Simulation summary

rev-vdW-DF2 run on Q³ α-cristobalite SiO2(101) surface (4.9 SiOH nm⁻²), band of the torsion of OH bonded to Si (mixed with the Si-O stretch of OH bonded to Hf and Si; one mode per cell) at the reacting site before the step Hf-O-H* + SiH3(NiPr2) → Hf-O-SiH3* + HNiPr2 (earlier: HfCl4 binds at O-H and loses Cl as HCl, then H2O replaces the grafted group's Cl with OH, releasing HCl (three times)), cell area 1.6 nm² (remark: such values missed their lab check in r2SCAN+rVV10) finished: harmonic vibrational frequency = 814 cm^-1